Calculations on Ba2Au4Zn3Al (P-4m2) with r2SCAN yield a resistivity times mean free path along worst axis of 27.3 ×10⁻¹⁶ Ω m².
Calculations on BaCu$_2$Ge$_3$O$_9$·H$_2$O (Cmcm) with r2SCAN+U yield an electrons per atom (filled shells, Ge 4p) of 1.0, a band centre from the valence band top (filled shells, Ge 4p) of -5.39 eV, an electrons per atom (filled shells, O 2p) of 5.1, a band centre from the valence band top (filled shells, O 2p) of -3.63 eV, an electrons per atom (filled shells, H 1s) of 0.4 and a band centre from the valence band top (filled shells, H 1s) of -8.06 eV.
Calculations on C$_7$H$_7$NO$_6$Sr (P$\bar{1}$) with r2SCAN+rVV10 yield an elastic constant (C45) of 10.6 GPa, an elastic constant (C46) of 7.8 GPa and an elastic constant (C56) of 2.8 GPa.
With r2SCAN, we obtain for the 119Sn Mössbauer spectrum of LaMn$_6$Sn$_4$Ge$_2$ (P6/mmm) a mean isomer shift against CaSnO3 or SnO2 of 2.11 mm/s.